Compound, Symmetry, System, Method, Remark, Result
monoclinic InNbS2Se2, Pm, -0.75% uniaxial strain along [001], PBE+D3(BJ), -, "mean density of states in a window of roughly ±0.2 eV centred on EF 0.260 states/eV per atom; total energy per atom referenced to zero strain 0.273 meV per atom; σ (uniaxial, tension positive) -0.517 GPa"
WC-type NNb, -, -, GGA-PBEsol, -, mean density of states in a window of roughly ±0.2 eV centred on EF 0.118 states/eV per atom; relative energy (rocksalt phase = 0) -167.7 meV per atom
HfS2, P-3m1, on the lattice of NbS2, rev-vdW-DF2, -, mean density of states in a window of roughly ±0.2 eV centred on EF 0.118 states/eV per atom
orthorhombic Co2MnPt, Pmm2, -, GGA-PBEsol, -, mean density of states in a window of roughly ±0.2 eV centred on EF 1.419 states/eV per atom; Fermi velocity averaged over the Fermi surface 1.967 10⁵ m/s; spin polarization ratio near the Fermi energy -8.89 %; largest atomic spin magnetic moment 2.962 μ_B
SrLuAl4Ge4, P2/m, +0.8% biaxial strain in the (001) plane, WC, -, mean density of states in a window of roughly ±0.2 eV centred on EF 0.216 states/eV per atom
Li2AgP, P63/mmc, at 4.5 GPa, revPBE, -, mean density of states in a window of roughly ±0.2 eV centred on EF 0.068 states/eV per atom
Si7C, P-43m, -4.5% biaxial strain in the (001) plane, GGA-PBEsol, -, mean density of states in a window of roughly ±0.2 eV centred on EF 0.173 states/eV per atom; total energy per atom referenced to zero strain 45.56 meV per atom; mean biaxial stress (tension positive) -9.451 GPa
rhombohedral Al3As3V2, R32, -, DFT-LDA, -, mean density of states in a window of roughly ±0.2 eV centred on EF 0.572 states/eV per atom; spin polarization ratio near the Fermi energy -33.77 %; largest atomic spin magnetic moment 1.313 μ_B
tetragonal AuHf2, I4/mmm, -1.5% biaxial strain in the (001) plane, SCAN, -, mean density of states in a window of roughly ±0.2 eV centred on EF 0.309 states/eV per atom; Fermi velocity averaged over the Fermi surface 5.776 10⁵ m/s
BaPbNb2O6, P4/mmm, -, GGA-PBE, -, mean density of states in a window of roughly ±0.2 eV centred on EF 0.295 states/eV per atom
tetragonal Co6MnPt, P4/mmm, -, GGA-PBE, doubtful, mean density of states in a window of roughly ±0.2 eV centred on EF 1.064 states/eV per atom; spin polarization ratio near the Fermi energy -61.41 %; largest atomic spin magnetic moment 2.535 μ_B
trigonal BaGa2H2, P-3m1, -, SCAN, -, mean density of states in a window of roughly ±0.2 eV centred on EF 0.053 states/eV per atom